compound & symmetry & case & functional & theoretical band-gap energy [eV] & experiment \\
\hline
Mg2C & Fm-3m & (1 1 1)-oriented surface, 12.5 Å film & DFT-HSE06 & 1.37 & - \\
Y3NiZn2Al3 & P-62m & (10-10)-oriented surface, 12.0 Å film & DFT-HSE06 & 0.00 & - \\
V2MoCr & Fm-3m & (1 1 0)-oriented surface, 10.5 Å film & DFT (LDA) & 0.00 & - \\
Pu & Fddd & (010) surface, 4.1 Å film & DFT-HSE06 & 0.00 & bulk Pu (γ, orthorhombic, Fddd): band gap 0 eV (metallic, no gap) \\
BaAgSi & P2_13 & (0 0 1)-oriented surface, 6.8 Å film & DFT-r2SCAN & 0.00 & - \\
Au4In2Sb & R-3m & (11-20) surface, 7.2 Å film & HSE12 & 0.00 & - \\
Zr3Pd4As4 & I-42m & - & DFT-HSE06 & 0.77 & - \\
PdNiSn2 & P-3m1 & (10-10)-oriented surface, 10.4 Å film & DFT-HSE06 & 0.00 & - \\
Y2S3 & Pnma & (0 1 0)-oriented surface, 7.7 Å film & DFT-HSE06 & 2.98 & bulk Y2S3 (monoclinic, P21/m): band gap 2.58 eV \\
Cs2Cd2OSe2 & C2/m & (0 1 0)-oriented surface, 6.5 Å film & EV93 & 1.73 & - \\
Ta2NbP & - & (010) film, about 14 Å thick (on the ordered crystal's own axes), with Zr for the outermost Nb & HSE03 & 0.00 & - \\
RbSrSb & P4/nmm & (1 0 0)-oriented surface, 8.4 Å film & vdW-DF2 & 0.37 & - \\
Ba4CaAg & P4/mmm & - & DFT-HSE06 & 0.00 & - \\
RbNaMg2Bi2 & P4mm & - & DFT-HSE06 & 0.65 & - \\
YIrGe & Pnma & (110) surface, 7.2 Å film & DFT-HSE06 & 0.00 & - \\
Ba3Fe2ZnO9 & P-3m1 & - & DFT-HSE06 & 0.00 & - \\